Computed values

rev-vdW-DF2 on r2SCAN+rVV10 geometries predicts that the reaction Si-O + NH3 → Si-NH2 + H-O of one molecule with one Si-O bond in Si30C10O55H30 model of organosilicate glass (SiCOH) with a methyl-to-silicon ratio of 1:3 (at the bond site of the lowest-energy saddle point identified) (remark: barely checked against measurements; the glass is a bond-switching model; probably about 0.2 eV too low, to judge by coupled cluster on molecules) has an activation energy Ea from the lowest-energy pre-reaction state at the bond of 0.96 eV.
HSE06-D3(BJ)//r2SCAN+rVV10 with a ωB97M-V cluster correction predicts that the reaction GeCl2(g) + Cl* → GeCl3* (insertion in a surface bond) at a surface Ge atom next to Si on Si(001)-2×1 with Cl termination (cell area 2.36 nm²) (remark: not checked against measurements) has an Ea (from the adsorbed state) of 0.86 eV, an E(TS) − E(separated reactants) of 0.44 eV, a reverse barrier of 1.08 eV and an overall ΔE‡ (greatest rise from any state to any that follows it) of 0.86 eV.
r2SCAN+rVV10 predicts that the reaction O-H* + RuO4 → O* and (RuO4·H)* on Cu2O(100) with 5.6 bridging OH/nm² (model of native copper oxide) (surface cell area 1.43 nm²) (remark: this method missed its lab check on barriers; an electron probably moves on adsorption) has an Ea from the adsorbed state of 0.61 eV.
rev-vdW-DF2//r2SCAN+rVV10 gives the reaction Si2H6(g) → Si2H5* + H* (dissociative adsorption) at the two atoms of one dimer (bare Ge and bare Ge) on clean germanium (001) 2×1 surface under an equibiaxial in-plane strain of +1.5% (2.64 nm² supercell) (remark: r2SCAN+rVV10 missed its lab check on barriers) an activation barrier from the adsorbed state of 0.55 eV, an apparent barrier referenced to separated reactants of 0.11 eV, a reverse barrier of 1.52 eV and an Ea,overall (largest energy increase from any state to a later one) of 0.55 eV.
rev-vdW-DF2 on r2SCAN+rVV10 geometries predicts that the reaction B-O + NH3 → B-NH2 + H-O of one molecule with one B-O bond in borophosphosilicate glass (Si28B6P4O75, B:P:Si = 3:2:14) (averaged over 3 representative bonds) (remark: barely checked against measurements; the glass is a bond-switching model; probably about 0.2 eV too low, to judge by coupled cluster on molecules; at some sites it includes the molecule's move from another atom, where it may react more easily) has an activation energy Ea from the lowest-energy pre-reaction state at the bond of 1.67 eV.
rev-vdW-DF2//r2SCAN+rVV10 gives the reaction CH3Cl(g) → CH3* + Cl* (dissociative adsorption) at two neighbouring top atoms (bare C and bare C) on otherwise hydrogen-covered 4H-SiC(000-1) (0.98 nm² supercell) (remark: r2SCAN+rVV10 missed its lab check on barriers; a higher saddle may lie on the way; a spin crossing wasn't calculated) an activation barrier from the adsorbed state of 0.78 eV, an apparent barrier referenced to separated reactants of 0.50 eV, a reverse barrier of 4.15 eV and an Ea,overall (largest energy increase from any state to a later one) of 0.78 eV.
HSE06-D3(BJ)//r2SCAN+rVV10 predicts that the reaction O-H* + Ru(EtCp)2 → O-Ru(EtCp)* + EtCpH (Ru(EtCp)2 = bis(ethylcyclopentadienyl)ruthenium) on β-Si3N4(0001) with 6.0 × 10¹⁴ cm⁻² OH and 6.0 × 10¹⁴ cm⁻² NH (surface cell area 1.50 nm²) (remark: r2SCAN+rVV10 missed its lab check on barriers; the slab has a lower form) has an Ea from the adsorbed state of 1.93 eV and a transition-state energy referenced to the reactants at infinite separation of 0.98 eV.
r2SCAN+rVV10 predicts that the ligand transfer O* + SOCl2 → O-SOCl* + Cl*, which hands Cl to a top Si atom (originally bonded to 4 O) on amorphous SiO2 with 1.4 free OH groups per square nanometre (1.45 nm² supercell) (remark: not checked against measurements; one patch of a glass that a learned potential made; the barrier may be largely the molecule's release from another site; the site is in a strained three-membered ring; the surface is metastable, as it has a lower form) has an intrinsic activation energy (relative to the adsorbed reactant) of 1.58 eV, an energy of the TS referenced to the separated reactants of 0.83 eV, a reverse barrier of 2.21 eV and an Ea,overall (largest rise from any state to a later one) of 1.58 eV.
RPBE//r2SCAN+rVV10 gives the reaction SiMe(NMe2)3 → C7H20N3Si* + H* (by C-H scission; SiMe(NMe2)3 = tris(dimethylamino)(methyl)silane) on bare copper(111) (surface cell area 0.88 nm²) (remark: r2SCAN+rVV10 missed its lab check on barriers) an Ea from the adsorbed state of 0.10 eV and a transition-state energy referenced to the reactants at infinite separation of 1.53 eV.
r2SCAN+rVV10 predicts that the reaction SiH3Cl → SiH3* + Cl* on bare Si(100), with buckled dimers (p(2×2)) (1.18 nm² cell) (remark: this method missed its lab check on barriers; a lower path may exist) has an Ea from the adsorbed state of 0.16 eV and a transition-state energy referenced to the reactants at infinite separation of -0.32 eV.
r2SCAN+rVV10 predicts that the reaction MoOCl4 → MoCl4* + O* on bare cobalt(0001) (surface cell area 0.84 nm²) (remark: this method missed its lab check on barriers; other bonds change too; the adsorbed molecule has a nearly broken bond; the path was followed in a higher electronic state) has an Ea from the adsorbed state of 0.86 eV.
optB88-vdW//r2SCAN+rVV10 gives the reaction Mo(PhEt)2 → C16H19Mo* + H* (by C-H scission; Mo(PhEt)2 = bis(ethylbenzene)molybdenum) at a full inhibitor layer of bis(dimethylamino)dimethylsilane (bound by SiMe2(NMe2)2 → SiC4H12N* + C2H6N*; 1.3 per nm²) on bare tungsten(110) (surface cell area 1.48 nm²) (remark: not checked against measurements; the inhibitors move aside, over an unknown barrier) an Ea from the adsorbed state of 1.51 eV.
optB88-vdW//r2SCAN+rVV10 gives the reaction [C5H7O2]* + Ru(C6H6)(chd) → [C5H7O2]Ru(C6H6)* + chd (Ru(C6H6)(chd) = (benzene)(1,3-cyclohexadiene)ruthenium) at a full inhibitor layer of acetylacetone (enol) (bound by Hacac → C5H7O2* + ½ H2; 3.4 per nm²) on TiN(100) (clean surface) (surface cell area 1.78 nm²) (remark: not checked against measurements; from a constrained structure, not a true saddle; its electronic state is in doubt) an Ea from the adsorbed state of 5.40 eV.
r2SCAN+rVV10 predicts that the reaction Si-N + H2 → Si-H + H-N of one molecule with one Si-N bond in amorphous SiBCN with 8 at.% H (Si28B24N54C8H10 model) (at the bond site of the lowest-energy saddle point identified) (remark: barely checked against measurements; the glass is a bond-switching model; this glass's gap and easiest reactions may be those of defects; probably about 0.2 eV too low, to judge by coupled cluster on molecules; the molecule may have easier ways to react) has an activation energy Ea from the lowest-energy pre-reaction state at the bond of 0.93 eV.
ωB97M-V//r2SCAN+rVV10 gives the reaction C3H8(g) → CH(CH3)2* + H* (dissociative adsorption; CH(CH3)2 goes to the Al rest atom and H to the Al adatom) at an adatom and the nearest rest atom (bare Al and bare Al) on AlN (0001) surface, 2×2, Al adatoms, otherwise adsorbate-free (1.00 nm² supercell) (remark: r2SCAN+rVV10 missed its lab check on barriers) an activation barrier from the adsorbed state of 1.22 eV, an apparent barrier referenced to separated reactants of 0.89 eV, a reverse barrier of 1.70 eV and an Ea,overall (largest energy increase from any state to a later one) of 1.22 eV.
optB88-vdW//r2SCAN+rVV10 gives the reaction Mo(cht)(CO)3 → Mo(cht)(CO)2* + CO (Mo(cht)(CO)3 = tricarbonyl(cycloheptatriene)molybdenum) on amorphous Ta2O5 with 4.7 OH/nm² (surface cell area 1.27 nm²) (remark: r2SCAN+rVV10 missed its lab check on barriers; one patch of a glass that a learned potential made; other bonds change too; the slab has a lower form) an Ea from the adsorbed state of 1.60 eV and a transition-state energy referenced to the reactants at infinite separation of 0.06 eV.